Simulation summary

Compound  System  Functional  Remark  Result
a-GaZnO (Ga:Zn = 2:1)  Ga atom (bonded to 5 O at 1.84 to 2.00 Å), defect-free, quenched sample 4  LAK on r2SCAN geometries  such values missed their lab check; a learned potential made the glass  ⁷¹Ga quadrupolar coupling constant C_Q 4.8 MHz
a-InGaO (In:Ga = 1:2)  Ga atom (neighbours O at 1.82, 1.86 and 1.86 Å; H at 1.61 Å; nearest metal Ga at 3.02 Å; 1.61 Å from the defect) at an O vacancy holding one H (charge -1; as H on metal; the missing O was bonded to 3 Ga; nearest metals Ga at 1.9 Å, Ga at 2.1 Å, Ga at 2.4 Å, Ga at 2.7 Å and Ga at 3.4 Å)  LAK on r2SCAN geometries  such values missed their lab check; a learned potential made the glass; it may ionize in a larger cell; metals trap two of the electrons, and in HSE06 such forms are almost never as stable as charge +1  ⁷¹Ga quadrupolar coupling constant C_Q 12.1 MHz; asymmetry parameter η of the electric field gradient tensor 0.78
a-InGaO (In:Ga = 1:5)  Ga atom (bonded to 4 O; 2.98 Å from the defect) at an O vacancy with two H 4.0 and 5.8 Å away (charge +2; as one H on metal and a hydroxyl; the missing O was bonded to 3 Ga; the metals nearest to the vacant site are Ga at 2.1 Å, Ga at 2.2 Å, Ga at 2.6 Å, Ga at 2.8 Å and Ga at 3.0 Å)  DFT-r2SCAN  such values missed their lab check; a learned potential made the glass; includes a lasting rearrangement of the glass; the sign means little, as η is near 1  ⁷¹Ga quadrupolar coupling constant C_Q -18.9 MHz; asymmetry parameter η of the electric field gradient tensor 0.94
amorphous-phase Ga2O3  Ga atom (bonded to 4 O; 3.85 Å from the defect) at an O vacancy (charge +2; the missing O was bonded to 3 Ga; nearest metals Ga at 1.9 Å, Ga at 2.4 Å, Ga at 2.7 Å, Ga at 3.0 Å and Ga at 3.2 Å)  DFT-r2SCAN  such values missed their lab check; a learned potential made the glass  ⁷¹Ga quadrupolar coupling constant C_Q 14.5 MHz; asymmetry parameter η of the electric field gradient tensor 0.80
amorphous In-Ga oxide (In:Ga = 2:1)  Ga atom (bonded to 6 O; 3.72 Å from the defect) at an O vacancy holding one H (charge +1; as H on metal; the missing O was bonded to 2 In and 2 Ga; nearest metals In at 1.9 Å, Ga at 2.0 Å, In at 2.1 Å, Ga at 2.9 Å and Ga at 3.6 Å)  DFT-r2SCAN  such values missed their lab check; a learned potential made the glass; includes a lasting rearrangement of the glass  ⁷¹Ga quadrupolar coupling constant C_Q 23.6 MHz; asymmetry parameter η of the electric field gradient tensor 0.61
a-InGaO (In:Ga = 1:1)  Ga atom (bonded to 6 O; 3.42 Å from the defect) at an O vacancy (charge +2; the missing O was bonded to 4 In; nearest metals In at 2.1 Å, In at 2.2 Å, In at 2.2 Å, In at 2.2 Å and Ga at 3.4 Å)  LAK on r2SCAN geometries  such values missed their lab check; a learned potential made the glass  ⁷¹Ga quadrupolar coupling constant C_Q 12.3 MHz
a-GaZnO (Ga:Zn = 5:1)  Ga atom (bonded to 5 O at 1.87 to 2.18 Å), defect-free, quenched sample 5  LAK on r2SCAN geometries  such values missed their lab check; a learned potential made the glass  ⁷¹Ga quadrupolar coupling constant C_Q -20.2 MHz
non-crystalline In–Ga–Zn oxide with [In]:[Ga]:[Zn] = 1:3:2  Ga atom (bonded to 5 O; 3.35 Å from the defect) at an O vacancy holding two H (charge +2; as one H on metal and a hydroxyl; the missing O was bonded to 1 Ga and 3 Zn; nearest metals Zn at 1.8 Å, Zn at 1.9 Å, Ga at 2.2 Å, Zn at 2.9 Å and Ga at 3.3 Å)  DFT-r2SCAN  such values missed their lab check; a learned potential made the glass; the sign means little, as η is near 1  ⁷¹Ga quadrupolar coupling constant C_Q 7.7 MHz; asymmetry parameter η of the electric field gradient tensor 0.94
non-crystalline In–Ga–Zn oxide with [In]:[Ga]:[Zn] = 2:3:1  Ga atom (bonded to 4 O; 3.72 Å from the defect) at an O vacancy holding one H (charge +1; as H on metal; the missing O was bonded to 2 Ga and 1 Zn; nearest metals Ga at 1.7 Å, Zn at 2.2 Å, Ga at 2.2 Å, Zn at 2.8 Å and Ga at 3.2 Å)  DFT-r2SCAN  such values missed their lab check; a learned potential made the glass; includes a lasting rearrangement of the glass  ⁷¹Ga quadrupolar coupling constant C_Q -16.0 MHz; asymmetry parameter η of the electric field gradient tensor 0.18
non-crystalline In–Ga–Zn oxide with [In]:[Ga]:[Zn] = 3:2:1  Ga atom (bonded to 4 O at 1.81 to 1.89 Å), defect-free, quenched sample 8  LAK on r2SCAN geometries  such values missed their lab check; a learned potential made the glass  ⁷¹Ga quadrupolar coupling constant C_Q 14.3 MHz
non-crystalline In–Ga–Zn oxide with [In]:[Ga]:[Zn] = 4:1:1  Ga atom (bonded to 5 O; 3.88 Å from the defect) at interstitial H (charge -1; as a hydroxyl; nearest metals Zn at 2.4 Å, In at 2.6 Å, In at 2.7 Å, In at 3.0 Å and In at 3.3 Å)  DFT-r2SCAN  such values missed their lab check; a learned potential made the glass; metals trap two of the electrons, and in HSE06 such forms are almost never as stable as charge +1; includes a lasting rearrangement of the glass; the sign means little, as η is near 1  ⁷¹Ga quadrupolar coupling constant C_Q 16.8 MHz; asymmetry parameter η of the electric field gradient tensor 0.95
a-GaZnO (Ga:Zn = 1:2)  Ga atom (bonded to 4 O at 1.81 to 1.89 Å) (the lower in coupling of 2 such), defect-free, quenched sample 4  r2SCAN with semicore states  such values missed their lab check; a learned potential made the glass  ⁷¹Ga quadrupolar coupling constant C_Q -13.5 MHz
a-GaZnO (Ga:Zn = 1:1)  Ga atom (bonded to 4 O; 3.43 Å from the defect) at interstitial H (charge -1; as a hydroxyl; nearest metals Zn at 2.4 Å, Zn at 2.4 Å, Zn at 2.5 Å, Zn at 2.6 Å and Ga at 2.7 Å)  LAK on r2SCAN geometries  such values missed their lab check; a learned potential made the glass; metals trap two of the electrons; includes a lasting rearrangement of the glass  ⁷¹Ga quadrupolar coupling constant C_Q 34.6 MHz